DFT results

PBE0-D3(BJ)//ωB97X-D3(BJ) predicts that the gas-phase oxidative addition MoCl4 + NH3 → MoH(NH2)Cl4 (remark: the same calculation in ωB97M-V missed its lab check on transition metals' reaction enthalpies; a species has a lower, rearranged form) has a heat of reaction ΔH at 298 K of 104.9 kJ mol⁻¹.
r2SCAN-D4//ωB97X-D3(BJ) gives the gas-phase reaction MoF6 + cyclo[CH2SiH2CH2SiH2] → Mo(CH2SiH2CH2SiH2F)F5 (second reactant: a molecular model of a carbosilane ring of two Si; surface modeled: a low-k organosilicate) (remark: not checked against measurements) a heat of reaction ΔH at 298 K of -92.9 kJ mol⁻¹.
CCSD(T)//PBE0-D3(BJ) gives the gas-phase reaction AlMe2(iPr) → AlHMe2 + propene (remark: not checked against measurements) a heat of reaction at 298 K (ΔH, negative if exothermic) of 95.8 kJ mol⁻¹.
ωB97M-V//PBE0-D3(BJ) predicts that the gas-phase reaction Ir(thd)(cod) + NH3 → Ir(NH2)(cod) + Hthd (cod: 1,5-cyclooctadiene, thd: 2,2,6,6-tetramethyl-3,5-heptanedionato) (remark: not checked against measurements; a species has a lower, rearranged form) has a heat of reaction at 298 K (ΔH, negative if exothermic) of 183.6 kJ mol⁻¹, a Gibbs free energy of reaction at 298 K and 1 bar of 164 kJ mol⁻¹, a Gibbs free energy of reaction at 500 K and 1 bar of 150 kJ mol⁻¹ and a Gibbs free energy of reaction at 700 K and 1 bar of 135 kJ mol⁻¹.
PW6B95-D3(BJ)//ωB97X-D3(BJ) predicts that the gas-phase protolysis Ni(tmeda)Cl2 + N2H4 → Ni(NH2NH)(tmeda)Cl + HCl (tmeda: tetramethylethylenediamine) (remark: the same calculation in ωB97M-V missed its lab check on transition metals' reaction enthalpies; a ground state's spin is unsure) has a heat of reaction ΔH at 298 K of 136.9 kJ mol⁻¹.
ωB97M(2)//PBE0-D3(BJ) gives the gas-phase reaction Ga(OEt)3 + NH3 → Ga(NH2)(OEt)2 + EtOH (remark: not checked against measurements) a heat of reaction at 298 K (ΔH, negative if exothermic) of 20.2 kJ mol⁻¹.
CCSD(T)//PBE0-D3(BJ) predicts that the gas-phase reaction Al(NEtMe)3 + H2S → Al(NEtMe)2(SH) + HNEtMe (remark: not checked against measurements) has a heat of reaction at 298 K (ΔH, negative if exothermic) of -30.3 kJ mol⁻¹.
CCSD(T)//PBE0-D3(BJ) gives the gas-phase reaction WO2I2 + H2 → WO2HI + HI (remark: not checked against measurements) a heat of reaction at 298 K (ΔH, negative if exothermic) of 123.1 kJ mol⁻¹.
ωB97M-V//ωB97X-D3(BJ) gives the vapor-phase exchange reaction of AlH(CH3)2 with SiH3N(CH3)2 yielding AlH(N(CH3)2)(CH3) + SiH3CH3 (remark: not checked against measurements) a heat of reaction ΔH at 298 K of -49.5 kJ mol⁻¹, a ΔrG(100 °C, 1 bar) of -40.1 kJ mol⁻¹, a ΔrG(200 °C, 1 bar) of -37.9 kJ mol⁻¹, a ΔrG(300 °C, 1 bar) of -35.8 kJ mol⁻¹ and a ΔrG(400 °C, 1 bar) of -33.7 kJ mol⁻¹.
r2SCAN-D4//PBE0-D3(BJ) gives the gas-phase reaction Al(iPr-amd)I2 → Al(iPr-amd)I + I (iPr-amd: N,N'-diisopropylacetamidinate) (remark: not checked against measurements) a ΔH_rxn at 298 K of 351.2 kJ mol⁻¹.
rev-vdW-DF2//PBE0-D3(BJ) predicts that the gas-phase reaction Al(N(CH3)2)2Cp → AlH(N(CH3)2)Cp + CH3NCH2 (remark: not checked against measurements) has a ΔH_rxn at 298 K of 129.8 kJ mol⁻¹.
CCSD(T)//ωB97X-D3(BJ) predicts that TiI4 + AlH(CH3)2 → TiHI3 + Al(CH3)2I (gas-phase ligand exchange) (remark: not checked against measurements) has a heat of reaction ΔH at 298 K of 18.2 kJ mol⁻¹.
ωB97M-V//PBE0-D3(BJ) predicts that the gas-phase reaction Li(NEt2) → LiH + EtN=CHMe (remark: not checked against measurements) has a heat of reaction at 298 K (ΔH, negative if exothermic) of 133.7 kJ mol⁻¹, a Gibbs free energy of reaction at 298 K and 1 bar of 90 kJ mol⁻¹, a Gibbs free energy of reaction at 500 K and 1 bar of 59 kJ mol⁻¹ and a Gibbs free energy of reaction at 700 K and 1 bar of 27 kJ mol⁻¹.
r2SCAN-D4//PBE0-D3(BJ) predicts that the gas-phase reaction P(NEt2)3 + NH3 → P(NH2)(NEt2)2 + HNEt2 (remark: not checked against measurements) has a heat of reaction at 298 K (ΔH, negative if exothermic) of 3.9 kJ mol⁻¹.
PBE0-D3(BJ) predicts that the gas-phase reaction CH3CCCCH → CH2CCCCH + H has a ΔH_rxn at 298 K of 345.6 kJ mol⁻¹ and a ΔrS(298 K, 1 bar) of 121 J/(mol K).
ωB97M-V//PBE0-D3(BJ) predicts that the gas-phase reaction Mo(NEtMe)6 → Mo(NHMe)(NEtMe)5 + C2H4 (remark: not checked against measurements) has a heat of reaction at 298 K (ΔH, negative if exothermic) of 67.1 kJ mol⁻¹, a Gibbs free energy of reaction at 298 K and 1 bar of 13 kJ mol⁻¹, a Gibbs free energy of reaction at 500 K and 1 bar of -24 kJ mol⁻¹ and a Gibbs free energy of reaction at 700 K and 1 bar of -61 kJ mol⁻¹.
PBE0-D3(BJ)//ωB97X-D3(BJ) predicts that the O-transfer channel of the gas-phase MoO3 + CO reaction leading to MoO2 + CO2 (remark: the same calculation in ωB97M-V missed its lab check on transition metals' reaction enthalpies) has a heat of reaction ΔH at 298 K of -2.6 kJ mol⁻¹.
r2SCAN-D4//ωB97X-D3(BJ) gives the gas-phase ligand exchange Al(CH3)2Cl + AlH3 → AlH(CH3)2 + AlH2Cl (remark: not checked against measurements) a heat of reaction ΔH at 298 K of 9.0 kJ mol⁻¹.
ωB97M(2)//PBE0-D3(BJ) gives the gas-phase reaction Ru(EtCp)2 + HF → Ru(EtCp)F + EtCpH (remark: not checked against measurements) a heat of reaction at 298 K (ΔH, negative if exothermic) of 276.3 kJ mol⁻¹.
rev-vdW-DF2//PBE0-D3(BJ) predicts that the gas-phase reaction CH3C(CH2)NH2 → CH3C(CH2)NH + H has a ΔH_rxn at 298 K of 371.2 kJ mol⁻¹.
CCSD(T)//ωB97X-D3(BJ) predicts that RhCl(CO)2 + AlH3 → RhH(CO)2 + AlH2Cl (gas-phase ligand exchange) (remark: not checked against measurements) has a heat of reaction ΔH at 298 K of -79.8 kJ mol⁻¹.
PW6B95-D3(BJ)//ωB97X-D3(BJ) predicts that the gas-phase oxidative addition Rh(C2H4)2(acac) + SiH4 → RhH(C2H4)2(SiH3)(acac) (acac: acetylacetonate) (remark: the same calculation in ωB97M-V missed its lab check on transition metals' reaction enthalpies) has a heat of reaction ΔH at 298 K of 4.2 kJ mol⁻¹.
r2SCAN-D4//PBE0-D3(BJ) predicts that the gas-phase reaction Al(N(CH3)2)2(MeCp) → Al(N(CH3)2)(CH3N)(MeCp) + CH3 (remark: not checked against measurements) has a ΔH_rxn at 298 K of 307.5 kJ mol⁻¹.
r2SCAN-D4//PBE0-D3(BJ) gives the gas-phase reaction Rh(Me-amd)3 + NH3 → Rh(NH2)(Me-amd)2 + HMe-amd (Me-amd: N,N'-dimethylacetamidinato) (remark: not checked against measurements) a heat of reaction at 298 K (ΔH, negative if exothermic) of 113.1 kJ mol⁻¹.
PBE0-D3(BJ)//ωB97X-D3(BJ) gives the gas-phase protolysis Pt(MeCp)(CH3)3 + HCOOH → Pt(HCOO)(MeCp)(CH3)2 + CH4 (remark: the same calculation in ωB97M-V missed its lab check on transition metals' reaction enthalpies) a heat of reaction ΔH at 298 K of -25.9 kJ mol⁻¹.
r2SCAN-D4//PBE0-D3(BJ) gives the gas-phase reaction InCl2(NHEt) → InCl2(NH2) + C2H4 (remark: not checked against measurements) a heat of reaction at 298 K (ΔH, negative if exothermic) of 70.4 kJ mol⁻¹.
PBE0-D3(BJ) predicts that the gas-phase reaction Al(Me-amd)(CH3)2 → Al(Me-amd)(CH3) + CH3 (Me-amd: N,N'-dimethylacetamidinate) (remark: not checked against measurements) has a ΔH_rxn at 298 K of 342.9 kJ mol⁻¹ and a ΔrS(298 K, 1 bar) of 160 J/(mol K).
CCSD(T)//PBE0-D3(BJ) gives the gas-phase reaction SiCl2F2 → SiClF2 + Cl a ΔH_rxn at 298 K of 477.7 kJ mol⁻¹.
PW6B95-D3(BJ)//ωB97X-D3(BJ) gives the gas-phase reaction TaI5 + CH3OH → Ta(CH3O)I4 + HI (remark: the same calculation in ωB97M-V missed its lab check on transition metals' reaction enthalpies) a heat of reaction ΔH at 298 K of -45.6 kJ mol⁻¹.
r2SCAN-D4//PBE0-D3(BJ) gives the gas-phase reaction Ge(NHtBu)4 → Ge(NH2)(NHtBu)3 + Me2C=CH2 (remark: not checked against measurements) a heat of reaction at 298 K (ΔH, negative if exothermic) of 54.5 kJ mol⁻¹.
optB88-vdW//PBE0-D3(BJ) predicts that the gas-phase reaction Si(CH3)3(OH) → Si(CH2)(CH3)2(OH) + H (remark: not checked against measurements) has a ΔH_rxn at 298 K of 416.4 kJ mol⁻¹.
r2SCAN-D4//ωB97X-D3(BJ) gives the gas-phase insertion Ti(N(CH3)2)2Cl2 + SiH2 → Ti(N(CH3)2)2(SiH2Cl)Cl (remark: the same calculation in ωB97M-V missed its lab check on transition metals' reaction enthalpies) a heat of reaction ΔH at 298 K of -161.7 kJ mol⁻¹.